With r²SCAN, we obtain for an H atom (neighbours Ga at 1.60 Å (which has 4 O), Zn at 1.92 Å (4 O), In at 2.43 Å (3 O); nearest O at 2.37 and 2.40 Å) at an O vacancy holding one H (charge -1; as H on metal; the missing O was bonded to 1 In and 2 Ga; nearest metals In at 1.6 Å, Ga at 1.7 Å, Ga at 2.0 Å, Zn at 3.4 Å and In at 3.8 Å) in amorphous phase of In-Ga-Zn-O with 1:2:1 cation stoichiometry (remark: such values missed their lab check, which had only other elements; a learned potential made the glass; metals trap two of the electrons, and in HSE06 such forms are almost never as stable as charge +1) a quadrupole coupling C_Q of ²H of 0.076 MHz and a field-gradient asymmetry η of 0.19.
With LAK + Boltzmann transport with a constant relaxation time, we obtain for YIrSi3 (#107) (after r2SCAN structural relaxation) (remark: the same calculation in r2SCAN missed its lab check on Hall coefficients for a constant mean free path) an ordinary weak-field Hall coefficient at 295 K (negative if electron-like) (field along a) of 0.877 ×10⁻¹⁰ m³/C, an ordinary weak-field Hall coefficient at 295 K (negative if electron-like) (field along c) of 1.62 ×10⁻¹⁰ m³/C and an ordinary weak-field Hall coefficient at 295 K (negative if electron-like) (averaged over directions) of 1.12 ×10⁻¹⁰ m³/C.
Calculations on the aqueous equilibrium [Ta(C6H6O7)(OH)3(H2O)] ⇌ [Ta(C6H5O7)(OH)3]⁻ + H2O + H⁺ (ligand, in any protonation state: citrate) with r2SCAN-D4/SMD//B3LYP-D4 with no outer waters and a literature proton hydration energy (remark: the same calculation in ωB97M-V/SMD missed its lab check; the method's mean absolute error on like measurements is 4.0 log units) yield a pKa at 25 °C of -1.8.
Calculations on a neutral C atom on P's site in clean GaP(001) with the (2×4) mixed-dimer reconstruction (2.36 nm² surface cell) with HSE06-D3(BJ)//r2SCAN+rVV10 (remark: r2SCAN+rVV10 missed its lab check; its electronic state is in doubt) yield a segregation energy from the seventh atomic layer to the third atomic layer (negative if favourable) of -0.02 eV and a segregation energy from the seventh atomic layer to the fifth atomic layer (negative if favourable) of -0.10 eV.
Calculations on Ta (Im-3m) (in uniaxial strain normal to (100), lateral lattice held) with r²SCAN yield a strain energy (at 1.2% tensile strain) of 2.1 meV/atom, a strain energy (at 3% tensile strain) of 12.8 meV/atom, a strain energy (at 6% tensile strain) of 49.1 meV/atom, a strain energy (at 9% tensile strain) of 104.1 meV/atom, a strain energy (at 12% tensile strain) of 173.6 meV/atom and a strain energy (at 15% tensile strain) of 255.0 meV/atom.
Calculations on an O atom (bonded to 3 In and 1 Zn at 2.07 to 2.27 Å) in amorphous InGaZnO4 (defect-free, quenched sample 8) with r2SCAN with semicore states (remark: such values missed their lab check; a learned potential made the glass) yield a quadrupole coupling C_Q of ¹⁷O of 4.20 MHz.
Calculations on a Zn atom (bonded to 4 O; 3.75 Å from the defect) at interstitial H (charge -1; as a hydroxyl; nearest metals Zn at 2.3 Å, Zn at 2.4 Å, Zn at 2.8 Å, Zn at 2.8 Å and In at 2.8 Å) in amorphous phase of In-Ga-Zn-O with 5:1:6 cation stoichiometry with HSE06 on r2SCAN geometries (remark: such values missed their lab check; a learned potential made the glass; it may ionize in a larger cell; metals trap two of the electrons, and in HSE06 such forms are almost never as stable as charge +1; includes a lasting rearrangement of the glass) yield a quadrupole coupling C_Q of ⁶⁷Zn of 16.5 MHz.
With r²SCAN, we obtain for a vacancy on the Al sublattice (V_{Al}) in theta-aluminium oxide (lowest formation energy configuration for each q) (remark: the supercell may bias an open shell's anisotropy; not checked against measurements) a slope of the formation energy with tensile biaxial strain in the (001) plane (charge -2, Fermi level at the valence band top) of 201 meV/% and a slope of the formation energy with tensile strain under uniaxial stress along [100] (charge -2, Fermi level at the valence band top) of -45 meV/%.
With GGA-PBEsol, we obtain for layered hexagonal (held flat) GaN with Sc on 16.7% of the cation sites (clamped to the wurtzite phase's (0001) plane at +2% biaxial strain, one quasi-random Ga40Sc8N48 cell) (remark: not checked against measurements) an energy relative to the wurtzite film of 325.6 meV per formula unit.
Calculations on the reaction Ta(CH3O)5* + H* → Ta(CH3O)4* + CH3OH* on Al-terminated Al3Ta(110) with optB88-vdW//rev-vdW-DF2 (remark: the same calculation in rev-vdW-DF2 missed its lab check) yield an activation barrier from the separately adsorbed reactants of 1.78 eV.
With r²SCAN, we obtain for a Ru vacancy in a stack of amorphous SiO2 between Ru(0001) electrodes with 1.1 more O per nm² (outermost electrode layer at interface 1, site coordinated by 1 O + 9 Ru, 10.5×10¹³ cm⁻²) (remark: one site in one model; only its sign was checked against measurements) a shift of the electron barrier (positive if the effective work function rises) of -0.04 eV.
With r²SCAN, we obtain for a Zn atom (bonded to 5 O; to 4 O without the defect; 2.40 Å from the defect) at interstitial H (charge -1; as a hydroxyl; nearest metals Zn at 2.4 Å, Zn at 2.4 Å, Ga at 2.5 Å, Zn at 2.6 Å and Ga at 2.8 Å) in amorphous phase of In-Ga-Zn-O with 4:2:3 cation stoichiometry (remark: not checked against measurements; a learned potential made the glass; it may ionize in a larger cell; metals trap two of the electrons, and in HSE06 such forms are almost never as stable as charge +1; without the cell's charged background, about 0.2 eV higher per unit of positive charge; with the core hole its sign may differ) an initial-state Zn 1s binding-energy shift (relative to its element's mean in the defect-free film) of 0.23 eV and an initial-state Zn 1s binding-energy shift (relative to the same atom without the defect) of -0.49 eV.